Calculated properties

| compound | case | method | remark | total cross section for ionization by electron impact at 100 eV [Å²] | total cross section for ionization by electron impact at 200 eV [Å²] | total cross section for ionization by electron impact at 500 eV [Å²] | total cross section for ionization by electron impact at 1000 eV [Å²] |
|---|---|---|---|---|---|---|---|
| gaseous AlMe2F | name: fluorodimethylaluminium | binary-encounter-Bethe (BEB) theory on G0W0 levels//ωB97X-D3(BJ) | not checked against measurements | 9.89 | 7.97 | 4.73 | 2.88 |
| gaseous ZnCl(OH) | name: chloro(hydroxo)zinc | binary-encounter-Bethe (BEB) theory on G0W0 levels//ωB97X-D3(BJ) | not checked against measurements | 8.07 | 6.96 | 4.53 | 2.90 |
| gaseous AlCl3(NH3) | name: amminetrichloroaluminium | binary-encounter-Bethe (BEB) theory on G0W0 levels//ωB97X-D3(BJ) | not checked against measurements | 15.3 | 11.8 | 6.70 | 4.01 |
| gaseous BCl3(NH3) | name: amminetrichloroboron | binary-encounter-Bethe (BEB) theory on G0W0 levels//ωB97X-D3(BJ) | not checked against measurements | 14.9 | 11.5 | 6.61 | 3.97 |